Calculated properties

α-cristobalite SiO2(101) with 4.9 single silanols per nm², etch step (*NH)SiF3 + H2O(g) → *NH2 + SiF3(OH)(g) (H2O breaking the last Si-N back bond), 1.63 nm² cell by RPBE//r²SCAN+rVV10 (remark: not checked against measurements; a better way to the gas may need less) => desorption energy E_des of the volatile product 0.47 eV